Calculated properties

gaseous SnMe2F, name: fluorodimethyltin
functional: binary-encounter-Bethe (BEB) theory on G0W0 levels//ωB97X-D3(BJ)
remark: not checked against measurements
peak position of the electron-impact ionization cross section: 73 eV

NbI₅(ads) → NbI₄(ads) + I(ads) on Si-terminated NbSi₂(101̄2), CH₃-precovered at 6.5 nm⁻², 1.53 nm² cell
functional: r²SCAN+rVV10//rev-vdW-DF2
remark: the same calculation in rev-vdW-DF2 missed its lab check on clean surfaces' barriers; the barrier may be far too high, as the path may not begin at the reactant's lowest pose; the surface itself rearranges; the layer rearranges into a higher form than its reference, and a lower one may exist; may include a further rebuilding of the surface
transition-state energy referenced to the vapor-phase reactant: 0.97 eV

GaF₃ bulk (R-3c), etch reaction GaF3(s) + 3 CH3SH(g) → Ga(SCH3)3(g) + 3 HF(g)
functional: RPBE//r²SCAN+rVV10
remark: only r2SCAN+rVV10 has a lab check's verdict
overall reaction energy, normalized per atom removed: 0.84 eV

Si2N2O (Cmc21), B on Si's site next to P on Si's site, charge -1, spin 1/2, about C1 symmetry, nucleus: Si with 1 O at 1.63 Å and 3 N at 1.71 to 1.74 Å, 3.16 Å from the atom with the most spin
functional: HSE06 hybrid DFT
remark: this charge is never the stable one; the isotropic part lacks core polarization
eigenvalue of A(²⁹Si) closest to zero: -57.1 MHz
middle principal silicon-29 HFC value by magnitude: -57.4 MHz
largest-magnitude principal value of the ²⁹Si hyperfine tensor: -68.0 MHz

amorphous Ga-Zn oxide (Ga:Zn = 5:1), Ga atom (bonded to 4 O; 3.06 Å from the defect) at an O vacancy holding two H (charge +2; as one H on metal and a hydroxyl; the missing O was bonded to 2 Ga and 1 Zn; nearest metals Ga at 1.8 Å, Ga at 2.1 Å, Zn at 2.5 Å, Ga at 2.9 Å and Ga at 3.1 Å)
functional: r2SCAN meta-GGA
remark: such values missed their lab check; a learned potential made the glass
C_Q (e²qQ/h) of ⁷¹Ga: -8.4 MHz
electric-field-gradient (EFG) asymmetry η: 0.62

W-doped MgZnO₂ (Pmc2₁), 6.25% W_Mg, 1.3×10²¹ cm⁻³, ordered alloy, periodic array of neutral dopants, at the undoped r2SCAN lattice, site symmetry m, no spin-orbit coupling
functional: TASK on r²SCAN geometries
remark: not checked against measurements; another form is close in energy, and other methods may prefer it
computed mean position of the lowest majority-spin W d level in the band gap above the VBM: 2.58 eV
computed bottom of the lowest majority-spin W d level in the gap (above the valence band edge): 2.35 eV
computed top of the lowest majority-spin W d level in the gap above the valence band edge: 2.63 eV
percentage occupation of the lowest majority-spin W d-derived level in the band gap: 100 %
share on W of the lowest majority-spin W d level in the gap: 63 %

amorphous In-Ga oxide (In:Ga = 3:1), O atom (bonded to 1 In and 2 Ga at 1.83 to 2.21 Å), defect-free, quenched sample 6
functional: HSE06 on r²SCAN geometries
remark: such values missed their lab check; a learned potential made the glass
nuclear quadrupole coupling constant C_Q of ¹⁷O: 6.14 MHz

SiHCl₃ on the Si-terminated tetragonal MoSi₂(112) surface at an initial Cl coverage of 8.1 atoms/nm², 1.24 nm² cell
functional: optB88-vdW//rev-vdW-DF2
remark: the same calculation in rev-vdW-DF2 missed its lab check on clean surfaces; the surface itself rearranges; the layer has a lower arrangement that the search missed; may include a further rebuilding of the surface
Ead (negative = bound): -0.55 eV
adsorption energy difference from the bare surface (positive if weaker): -0.04 eV

cubic strontium oxide (SrO) (Fm3̄m, cubic), (111) slab, 17.9 Å slab, with a stepped cut in a cell of 7.30 × 7.30 Å at 60°
functional: r2SCAN meta-GGA
remark: may depend on the slab's thickness; may be a surface state
smaller of the 2 distinct ionization energies: 2.77 eV
ionization potential, higher of its 2 distinct values: 4.52 eV

single Mn dopant replacing a host atom 4.4 Å under the Ru(101̄1) surface
functional: BEEF-vdW on rescaled rev-vdW-DF2 geometries
remark: the same calculation in rev-vdW-DF2 missed its lab check on pure metals
E_f(Mn_Ru) referenced to a free Mn atom and solid Ru: -3.31 eV

Al(Me-amd)I2 adsorbed on Al/Cu-terminated η2-CuAl(001) (axes b < c < a), Me-amd: N,N'-dimethylacetamidinate
functional: r²SCAN+rVV10//rev-vdW-DF2
remark: the same calculation in rev-vdW-DF2 missed its lab check on binding energies
ΔG of adsorption at 200 °C and a pressure of 10 Pa, harmonic adsorbate model: -1.02 eV
ΔG of adsorption at 300 °C and a pressure of 10 Pa, harmonic adsorbate model: -0.65 eV
ΔG of adsorption at 400 °C and a pressure of 10 Pa, harmonic adsorbate model: -0.30 eV

α-quartz germanium dioxide (P3₁21, trigonal), (Al_{Ge}–Al_{Ge}) defect complex, charge -1, spin 1/2, about C1 symmetry
functional: DD-PBE0 on HSE06 geometries
total spin-up minus spin-down population of the Al atoms: -0.01 electrons
total spin-up minus spin-down population of the Ge atoms: 0.00 electrons
total spin-up minus spin-down population of the O atoms: 1.01 electrons

reaction Al(iPr-amd)(CH₃)* → Al(CH₃)* + iPr-amd* on Al-terminated Ni₂Al₃(101̄1), iPr-amd: N,N'-diisopropylacetamidinate
functional: harmonic transition-state theory on RPBE//rev-vdW-DF2
remark: DFT didn't follow the whole path
log10(kf/s⁻¹) at 200 °C: -1.6
log10(kf/s⁻¹) at 300 °C: 0.9
log10(kf/s⁻¹) at 400 °C: 2.6
log10 of the site-normalized backward rate constant in s⁻¹ at unit coverages, 300 °C: -7.6

near-interface O interstitial in SiO₂/Si(110), 5.7 Å into the amorphous SiO2 from interface 2, bonded to 1 H + 1 O at charge 0, bonded to 1 H + 1 Si at charge -2
functional: TASK
remark: one site in one model; the defect moves or rebonds away from this site; not converged with the cell's size; the same calculation in HSE06 missed its lab check
U_eff (q = -1): -1.12 eV

amorphous SiO2 of low density, one NO molecule, at one cell's lowest site, centred 3.27 Å from the nearest atom of the undisturbed glass, closest contact N to O 3.06 Å
functional: PBE0-D3(BJ) on r²SCAN+rVV10 geometries
remark: not checked against measurements; the glass is a bond-switching model; the search can miss sites where the gas takes an electron or reacts
incorporation energy E_inc (free-gas reference, negative means bound): -0.30 eV

the reaction Mo(CH3C(O)CC(CH3)O)(acac)* → Mo(acac)* + CH3C(O)CC(CH3)O* on Mo(110) precovered with 11.4 O per nm², 1.75 nm² cell, acac: acetylacetonate
functional: r²SCAN+rVV10//rev-vdW-DF2
remark: the same calculation in rev-vdW-DF2 missed its lab check on clean surfaces' barriers; the layer rearranges into a higher form than its reference, and a lower one may exist; an adsorbed state may be short-lived; the layer has a lower arrangement that the search missed; the barrier may be too low, as DFT didn't follow the whole path
activation barrier relative to the adsorbed reactant: 1.43 eV

cubic carbon (C) (Fd3̄m, cubic), Au_{C}, charge +1, spin 1, about C3v symmetry, nucleus: C with 4 C at 1.54 to 1.57 Å, 2.95 Å from the atom with the most spin, mean of 3 alike
functional: HSE06 hybrid DFT
A_iso(¹³C): 6.81 MHz
dipolar ¹³C hyperfine coupling constant T (A∥ = a_iso + 2T): -0.56 MHz
net spin within the atom's Voronoi cell: 0.017 electrons
l = 0 projected spin population in the atom's PAW sphere: 0.002 electrons
integrated p spin density inside the atomic PAW sphere: 0.010 electrons

Ga-Zn-O in the amorphous phase (Ga:Zn at. ratio 1:5), Zn atom (bonded to 4 O; 3.61 Å from the defect) at an O vacancy (charge 0; the missing O was bonded to 1 Ga and 2 Zn; nearest metals Ga at 1.5 Å, Zn at 1.5 Å, Zn at 2.2 Å, Zn at 3.2 Å and Zn at 3.6 Å)
functional: LAK on r²SCAN geometries
remark: such values missed their lab check; a learned potential made the glass
QCC C_Q for Zn-67: -27.1 MHz

Nb-doped MgZnO₂ (Pmc2₁), 6.25% Nb_Mg, 1.3×10²¹ cm⁻³, ordered alloy, periodic array of neutral dopants, at the undoped r2SCAN lattice, no spin-orbit coupling
functional: r2SCAN meta-GGA
remark: not checked against measurements
height of the Fermi level above the conduction band bottom for rigid-band doping of the pure crystal to the same free-electron density: 1.096 eV
DOS at the Fermi level in the rigid-band approximation (undoped host, same electron density): 2.3e+21 per eV per cm³

clean (101̄0) surface of GaN, reaction NH2N(CH3)2(g) → NH2* + N(CH3)2* (dissociative adsorption; NH2 goes to the N atom and N(CH3)2 to the Ga atom) at two top atoms that face each other across a trough (bare Ga and bare N), 1.32 nm² cell
functional: rev-vdW-DF2//r²SCAN+rVV10
remark: not checked against measurements
adsorption energy prior to reaction, negative for binding: -2.10 eV
reaction energy relative to the separated reactants: -1.31 eV

MFM capacitor at 0 V (ferroelectric: Pca21 Hf₀.₅Zr₀.₅O₂ (001), both electrodes: Si-terminated CoSi₂ (001)), 8 cation planes thick, ordered alloy, fluorite-type CoSi2 strained to fit the film, abrupt single-domain model, polarization counted from cubic fluorite, with 1/2 F added for each outermost cation at its top interface, polarized away from the top interface
functional: LDA on r²SCAN+rVV10 geometries
remark: the same calculation in HSE06 missed its lab check; the electrode is strained by up to 5.1%; an electrode reconstructed
electron Schottky barrier height with polarization pointing away from the interface: 1.20 eV
electron barrier Φe at the interface with positive bound polarization charge: 1.26 eV
EF − EV at the interface that the polarisation points away from: 2.76 eV
hole barrier Φh at the interface with positive bound polarization charge: 2.70 eV

OH/H-terminated Ge(100)-(2×1) (one of each per dimer, all OH on the same side of the dimer row), surface O atom (bonded to H, and to Zn of the adsorbate; 0.7 Å below the adsorbate-free surface's top heavy atom) beside reacted ZnEt2 (split into C2H6OZn (with OH from the slab, on O) and C2H5 (on Ge)), coverage 0.78 per nm²
functional: HSE06 ΔSCF on r²SCAN+rVV10 geometries
remark: its lab check passed, but had no case like this; other products may be lower
binding energy Eb of the oxygen 1s level with respect to the vacuum level of the surface without adsorbates (calibrated to one measured line): 535.15 eV

Si vacancy near the SiO₂/Si₀.₅Ge₀.₅(001) interface (Si₀.₅Ge₀.₅ strained to Si), 0.9 Å into the Si0.5Ge0.5 from interface 1, at a site bonded to 1 Ge + 2 O + 1 Si, Fermi level at the VBM of Si0.5Ge0.5, against Si
functional: r2SCAN meta-GGA
remark: one site in one model; not checked against measurements
E^f (q = -2): 2.69 eV

RP-type layered perovskite Sr₄Hf₃O₁₀, (001) film at +2% biaxial strain, space group P21/c, the ideal Ruddlesden-Popper cell's axes a ≤ b
functional: DFT-LDA
remark: the same calculation in r2SCAN+rVV10 missed its lab check; the Ruddlesden-Popper cell can't hold tilts that may lower it; r2SCAN+rVV10 missed a lab check of how strain shifts anatase's soft mode
soft-mode frequency ωs in the a direction: 109 1/cm
polar soft-mode frequency ωSM along b: 109 1/cm
ω_soft (E ∥ c): 144 1/cm
soft-mode fraction of the ionic dielectric constant along a: 0.31
ratio of the soft-mode dielectric strength to the ionic permittivity along b: 0.31
Δε_soft/ε_ion along c: 0.13